When trigonal Ce-Ag-Bi compound CeAg₃Bi₂ (P3̄m1, trigonal) is calculated with DFT (PBEsol), the magnetic moment is 0.16 μB/atom.

When VRu3 (Pm-3m) is calculated with TPSS, the density of states within about 0.2 eV of the Fermi level is 1.169 states/eV per atom and the mean Fermi velocity is 4.438 10⁵ m/s.